DFT-r2SCAN predicts that Co$_{2}$Pt$_{2}$Ni$_{3}$ (space group R-3m, rhombohedral) has a cell parameter a of 2.618 Å, a unit-cell edge length c of 43.66 Å, a ρ$_{calc}$ of 13.16 g/cm3, a mean nearest-neighbor separation of 2.500 Å and a minimum interatomic distance of 2.423 Å.
DFT-r2SCAN gives HfTi2Al4 (space group I4/mmm) a cell parameter a of 6.654 Å and a unit-cell edge length c of 5.356 Å.